Simulation summary

reaction 3 Ir(EtCp)(cod)(g) + 5 SiH3CH3(g) → Ir3Si5(s) + 3 cyclo[C(CHCH3)CHCHCHCH](g) + 3 CHCCCH(g) + 17/2 C2H2(g) + 23 H2(g), cod: 1,5-cyclooctadiene by rev-vdW-DF2 (remark: this method missed its lab check, putting depositions too far uphill) → electronic reaction energy 36.47 eV, reaction free energy with each gas at 1 bar (200 °C) 11.70 eV, reaction free energy with each gas at 1 bar (300 °C) 7.49 eV, reaction free energy with each gas at 1 bar (400 °C) 3.21 eV
ZnO in the NaCl (B1) structure containing 8.33% lithium and 8.33% indium on the metal sites, cell and ions relaxed to zero stress, single Zn₄₀Li₄In₄O₄₈ SQS cell by r2SCAN+rVV10 → volume per cation site 19.59 Å³
hydroxyl-terminated α-Al₂O₃(0001) at a bridging OH coverage of 15.3 nm⁻², B atom (bonded to 3 F, and to O of the surface) of intact adsorbed BF3, surface concentration Γ = 0.73 nm⁻² by HSE06 ΔSCF on r2SCAN+rVV10 geometries (remark: not checked against measurements) → core-level B 1s binding-energy shift (relative to B bonded to 3 F in gaseous BF3) -4.21 eV
bare Ir(111) slab, C atom (bonded to O and 2 C) of intact adsorbed acetone, surface concentration Γ = 0.98 nm⁻² by PBEsol ΔSCF on r2SCAN+rVV10 geometries → core-level C 1s binding energy (from the Fermi level, calibrated to one measured line) 285.97 eV